First-principles data

Cd12 In1 Na1 (space group #226), ion: Cd, by: vacancy, directions: 1
functional: a learned potential (on structures that it relaxed and DFT didn't)
Em(V_Cd) along the lowest-barrier path (MLIP): 0.09 eV